Computed values

orthorhombic Pd<sub>8</sub>GaGe<sub>2</sub>(001) surface [Immm], slab thickness = 5.8 Å by DFT (r2SCAN) → γ<sub>surf</sub> 1.4 J m⁻²
rutile TiO2 [P42/mnm], Cr substituting for Ti, 1 in 8 by DFT (r2SCAN) (remark: doubtful) → theoretical largest gap near E<sub>F</sub> 0.877 eV [experiment: undoped TiO2 (rutile, P42/mnm): band gap 3.0 eV (bulk)]
Hf2TiNi4Si4 [Immm], neutral Hf vacancy, 33-atom cell, from the pure elements by hybrid DFT (HSE06) (remark: doubtful: it includes the strain energy of another functional's geometry) → formation energy 4.7 eV
MgZn3S3Te [Pm], Li substituting for Zn (site 3 of 3), 16.7% Li by BLYP (remark: doubtful) → total spin moment m<sub>s</sub> of the cell 0.249 Bohr magnetons, largest local magnetic moment (spin contribution) 0.098 Bohr magnetons